Simulation summary

Calculations on CaMg<sub>5</sub>O<sub>6</sub> [C2/m] with r²SCAN yield a κ<sub>L</sub> along a at room temperature (BTE, r2SCAN) of 14.83 W/m-K, a κ<sub>L</sub> along b at room temperature (r2SCAN, phonon BTE) of 13.47 W/m-K, a r2SCAN BTE lattice thermal conductivity along c at room temperature of 15.66 W/m-K, a phonon MFP at 50% of cumulative κ<sub>L</sub> at room temperature from the Boltzmann transport equation with r2SCAN of 41.2 nm, an isotope-pure κ<sub>ph</sub> at room temperature, averaged over directions (BTE, r2SCAN) of 15.00 W/m-K and a Γ<sub>4ph</sub>/Γ<sub>total</sub> of heat-carrying phonons at room temperature (r2SCAN, BTE) of 8.4 %.
Calculations on Ga<sub>2</sub>Al<sub>2</sub>Sb<sub>2</sub>O<sub>9</sub> [Pbam] with r2SCAN+U yield a relative weight of four-phonon processes in the scattering of heat-conducting phonons at room temperature (r2SCAN+U Boltzmann transport) of 19.0 %.
Calculations on Sr<sub>5</sub>As<sub>2</sub>P<sub>6</sub> [C2/m] (temperature: 600, bands: hse06, carriers: holes, doping: 19) with strained cells' stresses (r2SCAN+rVV10) yield a longitudinal elastic constant supplied to AMSET of 95 GPa.
Calculations on HfZnAl<sub>2</sub>(212) surface [P4/mmm] with r2SCAN+rVV10 yield a work function of 4.3 eV.
Calculations on Bi10Te3 [R-3m] with HSE06+D3 yield a net magnetic moment μ of 0.0 μB per atom.
With r²SCAN, we obtain for KIrSe<sub>2</sub> [R-3m] a V/N of 23 Å3/atom.
With HSE, we obtain for Cr2UO6 [P-31m] a thermal-conductivity-weighted median phonon mean free path at room temperature from HSE06 BTE calculations of 79.5 nm and a proportion of heat-carrying phonon scattering due to 4-phonon interactions at room temperature (Peierls-Boltzmann equation, HSE06 hybrid functional) of 2.0 %.
Calculations on L12 MgAg<sub>3</sub> [Pm-3m] with r²SCAN yield a ρ(300 K) of 3 μΩ·cm.